DFT results

optB88-vdW gives Ni6Pd2Sn3Sb (#25) (+0.5% axial strain in the [001] direction) an electronic density of states near the Fermi level (within about 0.4 eV) of 0.660 states/eV per atom.
rVV10 predicts that Ta2MoWS8 (#25) has an electronic density of states near the Fermi level (within about 0.4 eV) of 0.485 states/eV per atom.
PBEsol gives FeCoSi (Pnma) (+1.2% biaxial strain in the (010) plane) an electronic density of states near the Fermi level (within about 0.4 eV) of 1.130 states/eV per atom, a spin polarization near the Fermi level of -31.16 %, a maximum local spin moment of 1.565 Bohr magnetons, an elastic strain energy of 3.094 meV/atom and a half-trace of the in-plane stress tensor (compression negative) of 3.864 GPa.
PBEsol gives La3GeS2 (#12) (Immm ordering) an electronic density of states near the Fermi level (within about 0.4 eV) of 0.373 states/eV per atom.
OFR2 predicts that W3GaC2 (#194) (P = 8 GPa) has an electronic density of states near the Fermi level (within about 0.4 eV) of 0.600 states/eV per atom.
GAM predicts that TiCu3Al2 (#194) has an electronic density of states near the Fermi level (within about 0.4 eV) of 0.520 states/eV per atom.
PBEsol gives BaNbP2O8 (#164) (under +2.25% shear between [0001] and [1-100]) (remark: doubtful: a missing or small moment may come from starting with too little spin, or none) an electronic density of states near the Fermi level (within about 0.4 eV) of 0.361 states/eV per atom.
optB86b-vdW predicts that spinel Ni3Se4 has an electronic density of states near the Fermi level (within about 0.4 eV) of 0.651 states/eV per atom.
GFN1-xTB (tight binding) gives Ge3Si2C (#156) (P = 4 GPa) an electronic density of states near the Fermi level (within about 0.4 eV) of 0.193 states/eV per atom.
PBEsol gives Ta4V3CrFe4 (#10) an electronic density of states near the Fermi level (within about 0.4 eV) of 1.230 states/eV per atom, an arithmetic mean of the Voigt and Reuss shear moduli of 91.58 GPa, an E_Hill of 245.3 GPa, a polycrystalline Poisson's ratio ν (Hill average) of 0.339, a polycrystalline longitudinal sound velocity of 5.595 km/s and a transverse sound velocity vt of the polycrystalline aggregate of 2.760 km/s.
PBEsol gives CeNiAlSi3 (#63) an electronic density of states near the Fermi level (within about 0.4 eV) of 0.861 states/eV per atom.
rev-vdW-DF2 predicts that HfZr3Pb2As2 (P-6m2) has an electronic density of states near the Fermi level (within about 0.4 eV) of 0.666 states/eV per atom.
TASK predicts that Pt2Al (#51) (under biaxial strain of +1.5% in the (001) plane) has an electronic density of states near the Fermi level (within about 0.4 eV) of 0.228 states/eV per atom.
r2SCAN gives Ba3Au2Zn2P4 (P-3m1) (at 6 GPa) an electronic density of states near the Fermi level (within about 0.4 eV) of 0.150 states/eV per atom.
PBEsol gives Nb2Ni5Pd5 (Pmmm) an electronic density of states near the Fermi level (within about 0.4 eV) of 0.828 states/eV per atom.
LDA gives W2Re2S5Te3 (#156) an electronic density of states near the Fermi level (within about 0.4 eV) of 0.353 states/eV per atom.
r2SCAN predicts that ScAg2O4 (#88) (under biaxial strain of -1% in the (001) plane) (remark: doubtful: the average over energy may be far from the value at the Fermi level itself, and can even change the other way) has an electronic density of states near the Fermi level (within about 0.4 eV) of 0.503 states/eV per atom.
TASK predicts that Zr3O (R32) has an electronic density of states near the Fermi level (within about 0.4 eV) of 0.471 states/eV per atom.
v2-sregTM gives TaW4MoAs6 (#156) an electronic density of states near the Fermi level (within about 0.4 eV) of 0.994 states/eV per atom.
BEEF-vdW gives W2MoCrN4 (#189) an electronic density of states near the Fermi level (within about 0.4 eV) of 0.512 states/eV per atom, a spin polarization near the Fermi level of 26.17 % and a maximum local spin moment of 1.220 Bohr magnetons.
PBEsol predicts that Al8AsPS4 (Amm2) has an electronic density of states near the Fermi level (within about 0.4 eV) of 0.234 states/eV per atom.
PBEsol predicts that FeRu5Sn6 (#12) has an electronic density of states near the Fermi level (within about 0.4 eV) of 0.876 states/eV per atom, a spin polarization near the Fermi level of -18.80 %, an arithmetic mean of the Voigt and Reuss shear moduli of 62.60 GPa, an E_Hill of 164.9 GPa, a maximum local spin moment of 2.596 Bohr magnetons and a polycrystalline Poisson's ratio ν (Hill average) of 0.317.
PBEsol gives Na2FeBr4 (#65) (parallel (FM) spin order) (remark: doubtful) an electronic density of states near the Fermi level (within about 0.4 eV) of 0.472 states/eV per atom.
PBEsol predicts that Pt3Ni5 (#160) (non-spin-polarized) has an electronic density of states near the Fermi level (within about 0.4 eV) of 2.113 states/eV per atom and an E − E(FM start) of 47.29 meV per Ni atom.